Simulation summary

Compound & Symmetry & Theory & Remark & Result \\
\hline
La$_{4}$MgOS$_{6}$ & P6$_{3}$mc & MACE-MPA-0 (machine-learned potential) & - & volume 22.4 A^3/atom \\
KScSn2O6 & Pmm2 & GLLB-SC & doubtful & hole effective mass (harmonic mean over directions) 3.775 mₑ \\